First-principles data

amorphous SiO2 with 4.1 OH/nm², pinacolborane adsorbed, 1.45 nm² supercell / rev-vdW-DF2//r2SCAN+rVV10 (remark: not checked against measurements; one patch of a glass that a learned potential made; the slab has a lower form) / energy change on adsorption of the intact molecule (negative if bound) -0.98 eV